Calculated properties

Task: estimate the strained cells' stresses (r2SCAN) result for ordered CuIn0.5Ga0.5S2 (I-4, tetragonal).
Answer: longitudinal modulus used as AMSET input 120 GPa